Computed values

Rb₃AuF₇ (P4/mbm)
functional: r2SCAN
field gradient Vzz (Au): 32.7 ×10²¹ V/m²
field gradient's asymmetry (Au): 0.12
quadrupole coupling size (Au): 432 MHz
highest NQR line (Au): 217 MHz

Y₆AuZn₅ (Cmmm), 197Au Mössbauer resonance
functional: r2SCAN
quadrupole splitting (Au): 0.35 mm/s
field gradient Vzz (Au): 3.22 ×10²¹ V/m²
field gradient's asymmetry (Au): 0.37

La₄SnSi₃ (Cm)
functional: r2SCAN
states at Fermi level with spin-orbit coupling: 0.61 per eV per atom

Sc₈Ni₂Zn (C2/m)
functional: r2SCAN
elastic constant (C35): -1.2 GPa